Computed values

[PBEsol] Rh₃In (I4/mmm, tetragonal), Ni_Rh center (site 2 of 2), doped with 16.7% nickel: density of states within about 0.4 eV of the Fermi level = 1.108 states/eV per atom, spin polarisation near the Fermi level = 0.42 %, net spin moment of the cell = 0.609 μB, largest spin moment on one atom = 0.190 μB
[r2SCAN] Fe₃PdNi₄ (Pmma, orthorhombic), Co_Fe center (site 3 of 3), 1 out of 12: density of states within about 0.4 eV of the Fermi level = 0.661 states/eV per atom, spin polarisation near the Fermi level = -58.77 %, net spin moment of the cell = 47.18 μB, largest spin moment on one atom = 3.193 μB
[HSE06] Mn₄ZnGa₁₉ (Cm, monoclinic): density of states within about 0.4 eV of the Fermi level = 0.336 states/eV per atom, spin polarisation near the Fermi level = -37.32 %, largest spin moment on one atom = 3.275 μB
[r2SCAN] Cr3Si-type Mo₃Pt, Bi_Pt center, 1 out of 8: density of states within about 0.4 eV of the Fermi level = 0.916 states/eV per atom
[OFR2] Pd4Ag2Hg (Immm): density of states within about 0.4 eV of the Fermi level = 0.740 states/eV per atom
[r2SCAN] TiO (Pm), N substituting for O (site 1 of 9), 1 in 18: density of states within about 0.4 eV of the Fermi level = 0.148 states/eV per atom
[r2SCAN] NbPd5Zn (P4/mmm), neutral Zn vacancy, 28-atom cell: density of states within about 0.4 eV of the Fermi level = 0.414 states/eV per atom
[AM05] CuAuSn (I4/mmm, tetragonal): density of states within about 0.4 eV of the Fermi level = 0.305 states/eV per atom
[r²SCAN+SOC] Nb₂Pd₉Bi (P4/mmm, tetragonal), Pd_Nb⁰ center, simulation box of 24 atoms: density of states within about 0.4 eV of the Fermi level = 0.488 states/eV per atom
[r2SCAN] monoclinic barium bismuth oxide (C2/m, monoclinic), Ag_Bi center (site 1 of 2), 1 out of 6: density of states within about 0.4 eV of the Fermi level = 0.102 states/eV per atom
[PBEsol] Ti₃TaC (C2/m, monoclinic), Si_C center, 1 out of 6: density of states within about 0.4 eV of the Fermi level = 1.049 states/eV per atom
[HSE06] RhZnSb (F-43m, cubic): density of states within about 0.4 eV of the Fermi level = 0.438 states/eV per atom